DFT results

Q: What does r2SCAN meta-GGA give for a Zn atom (neighbours O at 1.94, 1.99 and 2.02 Å; H at 1.65 Å; nearest metal Zn at 2.92 Å; 1.65 Å from the defect) at interstitial H (charge -1; as H on metal; nearest metals Zn at 1.7 Å, Zn at 1.7 Å, Ga at 3.3 Å, Zn at 3.5 Å and In at 3.7 Å) in low-density amorphous structure of InGaZnO4 at 5.53 grams per cubic centimetre (remark: not checked against measurements; a learned potential made the glass; usually not the lowest form at this charge; without the cell's charged background, about 0.2 eV higher per unit of positive charge; with the core hole its sign may differ)?
A: The Zn 1s XPS binding energy shift (initial-state approximation) referenced to the mean of all Zn sites in the defect-free film is -0.08 eV and the defect-induced initial-state shift in the Zn 1s binding energy of the same atom is -0.99 eV.